First-principles data

Formula & Symmetry & Case & Theory & Remark & Conduction band minimum below the vacuum level [eV] \\
\hline
Ba$_3$Mg$_2$As$_4$ & C2/m, No. 12 & (010) face, 6.8 Å thin film & HSEsol & - & 3.02 \\
MgTl$_2$SiSe$_4$ & I$\bar{4}$2m, No. 121 & (100) face, 4.0 Å thin film & TASK & - & 4.17 \\
Ca$_2$CdO$_3$ & P$\bar{3}$m1, No. 164 & (10$\bar{1}$0) face, 8.8 Å thin film & hybrid DFT (HSE06) & - & 2.27 \\
AlPSiS & P3m1, No. 156 & two-dimensional structure, 3 monolayers & HLE16 & doubtful & 6.82 \\
Ag$_2$Zn$_2$TeO$_6$ & C2/m, No. 12 & (010) face, 13.8 Å thin film & r²SCAN+D3(BJ) & - & 4.00 \\
HfP$_2$O$_6$F$_2$ & P$\bar{3}$m1, No. 164 & two-dimensional structure, 1L & HSE06+D3 & - & 2.42 \\
Lu$_2$MoO$_6$ & I$\bar{4}$2m, No. 121 & (101) face, 3.9 Å thin film & hybrid DFT (HSE06) & - & 2.60 \\
AgAsO$_3$ & R$\bar{3}$, No. 148 & (11$\bar{2}$0) face, 9.8 Å thin film & hybrid DFT (HSE06) & - & 4.76 \\
CdHfF$_6$ & Fm$\bar{3}$m, No. 225 & (001) face, 12.6 Å thin film & rev-vdW-DF2 & - & 4.76 \\
Ca$_2$LaBiO$_6$ & R$\bar{3}$, No. 148 & (11$\bar{2}$0) face, 12.0 Å thin film & hybrid DFT (HSE06) & - & 3.23 \\
ordered Sn$_{0.2}$Ge$_{0.4}$Si$_{0.4}$ & C2/m, No. 12 & (001) face, H-capped slab of thickness 11.0 Å & DFT (r2SCAN) & - & 3.69 \\
RhSbS3 & - & Ir substituting for Rh in a sheet, 1 in 8 & HISS & - & 4.46 \\